Simulation summary

r²SCAN gives a defect pair of O replacing C and O in an interstitial position in 4H-SiC (4H polytype, charge 0, C1 but nearly Cs symmetry, local vibrational mode: the 2nd highest of 3, an asymmetric Si-O-Si stretch) a Δω_harm (¹⁶O → ¹⁸O at both defect O atoms) of -47.7 1/cm.

HSE06 on r2SCAN geometries predicts that an In atom (bonded to 5 O; to 6 O without the defect; 2.22 Å from the defect) at an O vacancy (charge +2; the missing O was bonded to 1 In, 1 Ga and 2 Zn; nearest metals In at 2.2 Å, Ga at 2.4 Å, Zn at 2.4 Å, Zn at 2.5 Å and In at 3.6 Å) in melt-quenched amorphous InGaZnO4 (quench rate 270 K/ps) (remark: such values missed their lab check, which had only other elements; a learned potential made the glass; the sign means little, as η is near 1) has a ¹¹⁵In C_Q of -212 MHz.

PBE0-D3(BJ)//ωB97X-D3(BJ) gives the reaction SbO(OH)(g) → SbO(g) + OH(g) (remark: not checked against measurements) a bond strength (BDE, 0 K) of 3.59 eV.

RPBE-D3//r2SCAN+rVV10 predicts that acetone adsorbed on Si(100)-(2×1), with one H on each dimer atom (coverage 0.85 per nm², reacted: C3H7O (with H from the surface, on Si)) (remark: not checked against measurements; other products may be lower) has an E_ads for reactive adsorption from the gas phase (negative if exothermic) of -1.38 eV.

scalar-relativistic CCSD(T) gives an isolated pair of neutral Fe and Kr atoms (lowest electronic state found, head-on collision, by centre-of-mass energy) (remark: not checked against measurements) an apsis of the collision at 30 eV of 1.315 Å, an apsis of the collision at 100 eV of 1.029 Å, an apsis of the collision at 300 eV of 0.801 Å, an apsis of the collision at 1000 eV of 0.573 Å and an apsis of the collision at 3000 eV of 0.3965 Å.

rev-vdW-DF2 gives Ir(PF3)4 adsorbate on IrSi(011) with Si termination, indexed with axes b < a < c (remark: this method missed its lab check; some starts fell apart, so it may be short-lived) a formation energy (reference phases: Ir(s), HF(g), PH3(g), H2(g)) of -8.68 eV.

r2SCAN+rVV10 gives the P21/c monoclinic phase of ZrO2 with Ce dopants occupying 6.25% of cation sites (polar-phase (001) in-plane lattice, ε_∥ = -3%, this phase in its lowest-energy epitaxial orientation, single quasirandom Zr30Ce2O64 supercell) (remark: the monoclinic phase is strongly distorted) a monoclinic angle β of 98.3 deg, an average volume per cation of 34.35 Å³ and a σ_∥ (mean in-plane stress, tensile positive) of -11.7 GPa.

r²SCAN gives a defect pair of Si on the N site and Si on the N site in β-Si3N4 [P6_3/m, no. 176] (charge state 0, at the N site with 3 Si neighbors at 1.73 Å) (remark: such values missed their lab check; the frozen core may make Si's shifts 10 to 20% too large) an initial-state Si 2p BE shift vs. the perfect crystal (avg. of 2 atoms, 1.1 Å from defect center) of -3.54 eV, an initial-state Si 2p BE shift vs. the perfect crystal (avg. of 6 atoms, 2.6 Å from defect center) of -0.70 eV and an initial-state Si 2p core-level shift ΔE_B with respect to the perfect crystal for the atom at 4.7 Å from the defect centre of 0.25 eV.

r2SCAN+rVV10 predicts that a vacuum-separated Hf0.5Zr0.5O2 (011) slab containing 12 cation planes and constructed from the non-centrosymmetric orthorhombic structure (space group Pca2_1) (polarization axis c, Hf/Zr/Hf/Zr plane sequence, bare slab, positive and negative faces refer to the as-cut polarization) (remark: not checked against measurements; the film left that phase as it relaxed, and what it became depends on the search; the k-mesh can miss a band edge) has an ionization energy (IE) of the surface toward which the polarization points of 6.15 eV, an E_vac − E_VBM at the negative polar surface of 6.15 eV, an electron affinity χ of the positively poled surface of 2.00 eV, an electron affinity of the negative polar surface of 1.99 eV and a calculated energy band gap (counting any surface states) of 4.2 eV.

RPBE + transition-state theory with a kT/h prefactor predicts that Si_2O≡Si dangling bond near the Si(001)/HfO2 interface (0.6 Å into the Si from interface 2, the lower (001) face of Si against HfO2, total charge 0, reaction: Si• + H2 → Si-H + H) (remark: one path at one site in one model; the released atom ends up bonded, not free; the same calculation in HSE06 missed its lab check) has a log10 of the zero-point-energy-corrected forward reaction frequency in Hz (s⁻¹) at 125 °C of 5.8, a log10 of the zero-point-energy-corrected forward reaction frequency in Hz (s⁻¹) at 400 °C of 8.9, a base-10 logarithm of the reverse rate constant (s⁻¹) including zero-point energy at 125 °C of 4.6 and a base-10 logarithm of the reverse rate constant (s⁻¹) including zero-point energy at 400 °C of 8.2.

r2SCAN+rVV10//rev-vdW-DF2 predicts that the reaction H2O* + F* → HF* + OH* on Mo(110) precovered with 10.7 F per nm² (cell cross-section 1.12 nm^2) (remark: the same calculation in rev-vdW-DF2 missed its lab check on clean surfaces' barriers; an adsorbed state may be short-lived; the layer has a lower arrangement that the search missed; the layer rearranges into a higher form than its reference, and a lower one may exist) has an E_a,rev (from separately adsorbed products) of 0.66 eV.

rev-vdW-DF2//PBE0-D3(BJ) gives the gas-phase reaction cyclo[CH(CH(CH3)2)CH2CH2CH(CH3)CH2CH2] → cyclo[CH(CH(CH3)2)CH2CH2CH(CH3)CHCH] + H2 (remark: not checked against measurements) a 298 K enthalpy of reaction of 102.5 kJ mol⁻¹.